{"formula": "surface reaction Al(CH3)2_ads → Al(CH3)_ads + CH3_ads on Al3Ti(110), Al termination", "xc": "r²SCAN+rVV10//rev-vdW-DF2", "remark": "the same calculation in rev-vdW-DF2 missed its lab check; no saddle, as the path falls straight to the products; the top lies below the separated reactants or products", "barrier along the proposed path, relative to the adsorbed reactant [eV]": 0.00}
{"formula": "*Al(CH3CH(CH2)CH3)2F → *Al(CH3CH(CH2)CH3)2 + *F on NiAl(110) (Al/Ni termination)", "xc": "r²SCAN+rVV10//rev-vdW-DF2", "remark": "the same calculation in rev-vdW-DF2 missed its lab check; no saddle was found on the path; the top lies below the separated reactants or products", "barrier along the proposed path, relative to the adsorbed reactant [eV]": 0.64, "highest energy on the proposed pathway, relative to the vapor-phase reactant [eV]": -1.28}
{"formula": "reaction MoH(Cp)* → MoH* + (Cp)* on Si-terminated tetragonal MoSi2(112)", "xc": "r²SCAN+rVV10//rev-vdW-DF2", "remark": "the same calculation in rev-vdW-DF2 missed its lab check; no saddle, and the path may rise further", "barrier along the proposed path, relative to the adsorbed reactant [eV]": 1.79}
{"formula": "SiH3Br* → SiH3* + Br* on Mo(110)", "xc": "optB88-vdW//rev-vdW-DF2", "remark": "the same calculation in rev-vdW-DF2 missed its lab check; it probably has a faster way to split; no saddle, as the path falls straight to the products", "barrier along the proposed path, relative to the adsorbed reactant [eV]": 0.04, "highest energy on the proposed pathway, relative to the vapor-phase reactant [eV]": -2.33}
{"formula": "SiHF3* → SiF3* + H* on Ru(0001)", "xc": "optB88-vdW//rev-vdW-DF2", "remark": "the same calculation in rev-vdW-DF2 missed its lab check; it probably has a faster way to split; no saddle was found on the path", "barrier along the proposed path, relative to the adsorbed reactant [eV]": 0.11, "highest energy on the proposed pathway, relative to the vapor-phase reactant [eV]": -0.18}
{"formula": "the reaction Ti(N(CH3)2)(Cp)* → Ti(Cp)* + N(CH3)2* on Si-terminated C49-TiSi2(021) (axes a < c < b)", "xc": "RPBE//rev-vdW-DF2", "remark": "no saddle was found on the path; the top lies below the separated reactants or products", "barrier along the proposed path, relative to the adsorbed reactant [eV]": -0.11}
{"formula": "reaction Ru(CH3NC(CH3)NCH2)(Me-amd)* → Ru(Me-amd)* + CH3NC(CH3)NCH2* on Ru/Si-terminated CsCl-type RuSi(110)", "case": "Me-amd: N,N'-dimethylacetamidinate", "xc": "r²SCAN+rVV10//rev-vdW-DF2", "remark": "the same calculation in rev-vdW-DF2 missed its lab check; no saddle, and the path may rise further", "barrier along the proposed path, relative to the adsorbed reactant [eV]": 1.03}
{"formula": "the reaction Ir(CH3C(O)CC(CH3)O)(C2H4)2* → Ir(C2H4)2* + CH3C(O)CC(CH3)O* on Ir(111)", "xc": "rev-vdW-DF2", "remark": "this method missed its lab check; no saddle, as the path falls straight to the products; the top lies below the separated reactants or products", "barrier along the proposed path, relative to the adsorbed reactant [eV]": -0.05}
{"formula": "Pt(CH3)3* → Pt(CH3)2* + CH3* on Si-terminated PtSi(011) (b < a < c)", "xc": "r²SCAN+rVV10//rev-vdW-DF2", "remark": "the same calculation in rev-vdW-DF2 missed its lab check; no saddle was found on the path", "barrier along the proposed path, relative to the adsorbed reactant [eV]": 0.00}
{"formula": "bond scission in MoO(HCl)(NH)Cl3* to give MoO(NH)Cl3* and HCl* on a β-Mo2N(001) slab terminated by Mo and N atoms", "xc": "rev-vdW-DF2", "remark": "this method missed its lab check; no saddle, as the path falls straight to the products; the top lies below the separated reactants or products", "barrier along the proposed path, relative to the adsorbed reactant [eV]": -0.01}
{"formula": "dissociation of adsorbed Ta(HBr)NBr2 to adsorbed TaNBr2 and HBr on N-terminated ε-TaN(10-11)", "xc": "RPBE//rev-vdW-DF2", "remark": "no saddle, as the path falls straight to the products", "barrier along the proposed path, relative to the adsorbed reactant [eV]": 0.00}
{"formula": "SiClI2* → SiI2* + Cl* on the Si-terminated tetragonal WSi2(112) surface", "xc": "optB88-vdW//rev-vdW-DF2", "remark": "the same calculation in rev-vdW-DF2 missed its lab check; no saddle was found on the path", "barrier along the proposed path, relative to the adsorbed reactant [eV]": 0.30}
{"formula": "surface reaction Al(CH3)2_ads → Al(CH3)_ads + CH3_ads on Al3Ta(110), Al termination", "xc": "r²SCAN+rVV10//rev-vdW-DF2", "remark": "the same calculation in rev-vdW-DF2 missed its lab check; no saddle was found on the path; the top lies below the separated reactants or products", "barrier along the proposed path, relative to the adsorbed reactant [eV]": 0.12}
{"formula": "the reaction Rh(CH2CHCH2)3* → Rh(CH2CHCH2)2* + CH2CHCH2* on Rh(111) precovered with 5.7 NH per nm²", "case": "1.57 nm² cell", "xc": "rev-vdW-DF2", "remark": "this method missed its lab check on clean surfaces' barriers; no saddle, and the path may rise further", "barrier along the proposed path, relative to the adsorbed reactant [eV]": 0.83}
{"formula": "reaction Zn(N(CH3)2)(C2H5)* → Zn(C2H5)* + N(CH3)2* on W(110)", "xc": "RPBE//rev-vdW-DF2", "remark": "no saddle, as the path falls straight to the products; the top lies below the separated reactants or products", "barrier along the proposed path, relative to the adsorbed reactant [eV]": -0.17, "highest energy on the proposed pathway, relative to the vapor-phase reactant [eV]": -1.58}
{"formula": "reaction Co(CH3C(O)CHC(CH2)O)(acac)2* → Co(acac)2* + CH3C(O)CHC(CH2)O* on Al/Co-terminated CoAl(110)", "case": "acac: acetylacetonate", "xc": "optB88-vdW//rev-vdW-DF2", "remark": "the same calculation in rev-vdW-DF2 missed its lab check; close to its periodic image, so may depend on the cell's size; no saddle was found on the path", "barrier along the proposed path, relative to the adsorbed reactant [eV]": 0.20}
{"formula": "scission of SiHI3* into SiHI2* and I* on Si-terminated MnP-type RhSi(011) (cell axes ordered b < a < c)", "xc": "optB88-vdW//rev-vdW-DF2", "remark": "the same calculation in rev-vdW-DF2 missed its lab check; no saddle was found on the path; the top lies below the separated reactants or products", "barrier along the proposed path, relative to the adsorbed reactant [eV]": -0.03, "highest energy on the proposed pathway, relative to the vapor-phase reactant [eV]": -1.00}
{"formula": "RhCl(CO)2* dissociation to Rh(CO)2* + Cl* on the RhAl(110) surface exposing both Al and Rh", "xc": "r²SCAN+rVV10//rev-vdW-DF2", "remark": "the same calculation in rev-vdW-DF2 missed its lab check; it probably has a faster way to split; no saddle was found on the path", "barrier along the proposed path, relative to the adsorbed reactant [eV]": 0.10, "highest energy on the proposed pathway, relative to the vapor-phase reactant [eV]": -3.60}
{"formula": "Ti(NH2)F4(ad) → Ti(HF)(NH)F3(ad) on TiN(100) (N/Ti-terminated)", "xc": "optB88-vdW//rev-vdW-DF2", "remark": "the same calculation in rev-vdW-DF2 missed its lab check; no saddle, and the path may rise further", "barrier along the proposed path, relative to the adsorbed reactant [eV]": 1.71}
{"formula": "SiH* dissociation to H* and Si* on Si-terminated IrSi(011) (indexed with b < a < c)", "xc": "RPBE//rev-vdW-DF2", "remark": "no saddle, as the path falls straight to the products", "barrier along the proposed path, relative to the adsorbed reactant [eV]": 0.41}
{"formula": "surface reaction Mo(CO)2_ads → Mo(CO)_ads + CO_ads on Mo3Si(110), Si termination", "xc": "rev-vdW-DF2", "remark": "this method missed its lab check; no saddle, as the path falls straight to the products", "barrier along the proposed path, relative to the adsorbed reactant [eV]": 0.42}
{"formula": "SiClI3* dissociation to SiI3* + Cl* over Si-terminated TiSi(210) (lattice constants b < c < a)", "xc": "rev-vdW-DF2", "remark": "this method missed its lab check; an adsorbate has partly split; an earlier saddle may be higher; it probably has a faster way to split; no saddle was found on the path", "barrier along the proposed path, relative to the adsorbed reactant [eV]": 0.01}
{"formula": "the reaction COH* → OH* + C* on Sc/Si-terminated ScSi(010) (axes c < a < b)", "xc": "RPBE//rev-vdW-DF2", "remark": "the program warned about an electronic state; no saddle, as the path falls straight to the products", "barrier along the proposed path, relative to the adsorbed reactant [eV]": 0.00}
{"formula": "reaction Al(acac)(CH3)2* → Al(acac)(CH3)* + CH3* on Co(0001)", "case": "acac: acetylacetonate", "xc": "r²SCAN+rVV10//rev-vdW-DF2", "remark": "the same calculation in rev-vdW-DF2 missed its lab check; its magnetic state may differ from rev-vdW-DF2's; no saddle, as the path falls straight to the products; the top lies below the separated reactants or products", "barrier along the proposed path, relative to the adsorbed reactant [eV]": -0.01, "highest energy on the proposed pathway, relative to the vapor-phase reactant [eV]": -1.52}
{"formula": "PF3* dissociation to PF2* + F* on the IrAl(110) surface exposing both Al and Ir", "xc": "optB88-vdW//rev-vdW-DF2", "remark": "the same calculation in rev-vdW-DF2 missed its lab check; no saddle, as the path falls straight to the products", "barrier along the proposed path, relative to the adsorbed reactant [eV]": 0.17, "highest energy on the proposed pathway, relative to the vapor-phase reactant [eV]": -1.75}
{"formula": "Ni(cyclo-CCHCHCHCH)(CH2CHCH2)* → Ni(CH2CHCH2)* + cyclo-CCHCHCHCH* on Ni(111)", "xc": "RPBE//rev-vdW-DF2", "remark": "no saddle, and the path may rise further", "barrier along the proposed path, relative to the adsorbed reactant [eV]": 0.69}
{"formula": "SiHF3* → SiF3* + H* on the Si-terminated TaSi2(10-12) surface", "xc": "r²SCAN+rVV10//rev-vdW-DF2", "remark": "the same calculation in rev-vdW-DF2 missed its lab check; no saddle, as the path falls straight to the products; the top lies below the separated reactants or products", "barrier along the proposed path, relative to the adsorbed reactant [eV]": -0.10, "highest energy on the proposed pathway, relative to the vapor-phase reactant [eV]": -0.37}
{"formula": "Hf(NH)Cl3(ad) → Hf(HCl)NCl2(ad) on HfN(100) (Hf/N-terminated)", "xc": "r²SCAN+rVV10//rev-vdW-DF2", "remark": "the same calculation in rev-vdW-DF2 missed its lab check; the program warned about an electronic state; probably too high; no saddle, and the path may rise further", "barrier along the proposed path, relative to the adsorbed reactant [eV]": 3.38}
{"formula": "the reaction AlCpCl2* → AlCl2* + (Cp)* on Al/Sc-terminated Al3Sc(111)", "xc": "optB88-vdW//rev-vdW-DF2", "remark": "the same calculation in rev-vdW-DF2 missed its lab check; the surface itself rearranges; no saddle, as the path falls straight to the products", "barrier along the proposed path, relative to the adsorbed reactant [eV]": 0.07, "highest energy on the proposed pathway, relative to the vapor-phase reactant [eV]": -1.97}
{"formula": "elementary step AlClI3* + * → AlI3* + Cl* on θ-CuAl2(001) with Al termination", "xc": "r²SCAN+rVV10//rev-vdW-DF2", "remark": "the same calculation in rev-vdW-DF2 missed its lab check; an adsorbate has partly split; no saddle was found on the path", "barrier along the proposed path, relative to the adsorbed reactant [eV]": 0.20}
{"formula": "the reaction AlCl3* → AlCl2* + Cl* on Al-terminated RuAl(100)", "xc": "rev-vdW-DF2", "remark": "this method missed its lab check; no saddle was found on the path", "barrier along the proposed path, relative to the adsorbed reactant [eV]": 0.57, "highest energy on the proposed pathway, relative to the vapor-phase reactant [eV]": -1.98}
{"formula": "the reaction Cu(CF3C(O)CC(CF3)O)(vtms)* → Cu(vtms)* + CF3C(O)CC(CF3)O* on Cu(111)", "case": "vtms: vinyltrimethylsilane, SiC5H12", "xc": "r²SCAN+rVV10//rev-vdW-DF2", "remark": "the same calculation in rev-vdW-DF2 missed its lab check; no saddle was found on the path; the top lies below the separated reactants or products", "barrier along the proposed path, relative to the adsorbed reactant [eV]": 0.07}